According to DFT-HSE06, tetragonal TlMn2AgTe4 (I-42m) has a D_calc of 5.738 g cm⁻³, a mean NN distance of 2.780 Å, an a-axis lattice constant of 6.490 Å, a lattice parameter c of 12.81 Å and a ⟨dNN⟩ (Tl site, 4-fold coordination) of 2.867 Å.